Simulation summary

DFT-r2SCAN predicts that Pca2₁ HfO₂ with 3.12% Mg on cation sites, compensated by vacancies on 1.56% of O sites ((001) film at -1% biaxial strain, one quasi-random Hf31MgO63 cell, uniform polarization reversal with oxygen crossing the cation planes, through Pbcm) (remark: not checked against measurements) has a polarization switching barrier of 169.3 meV per formula unit, an energy of the polarization-reversed state with respect to the starting state, for a fixed dopant arrangement of -0.1 meV per formula unit and a spontaneous polarization P_s (half the switched charge along c) of 67.1 μC/cm2.
DFT-r2SCAN predicts that Si-doped wurtzite AlN with Si on 12.5% of cation sites and charge-compensating vacancies on 4.17% of cation sites (stress-free, one quasi-random Al40Si6N48 cell, uniform polarization reversal through the layered hexagonal structure) (remark: not checked against measurements) has a polarization switching barrier of 232.5 meV per formula unit, an energy of the polarization-reversed state with respect to the starting state, for a fixed dopant arrangement of 12.1 meV per formula unit and a spontaneous polarization P_s (half the switched charge along c) of 136.7 μC/cm2.
DFT-r2SCAN predicts that wurtzite GaN co-doped with Mg (12.5% of cation sites) and Zr (12.5% of cation sites) (stress-free, one quasi-random Ga36Mg6Zr6N48 cell, uniform polarization reversal through the layered hexagonal structure) (remark: not checked against measurements) has a polarization switching barrier of 283.5 meV per formula unit, an energy of the polarization-reversed state with respect to the starting state, for a fixed dopant arrangement of -2.0 meV per formula unit and a spontaneous polarization P_s (half the switched charge along c) of 121.7 μC/cm2.
DFT-r2SCAN gives HfO₂ in the polar orthorhombic Pca2_1 phase ((101) film at +1% biaxial strain, uniform polarization reversal with oxygen crossing the cation planes, through Pbcm) (remark: not checked against measurements) a polarization switching barrier of 199.6 meV per formula unit and a spontaneous polarization P_s (half the switched charge along c) of 70.4 μC/cm2.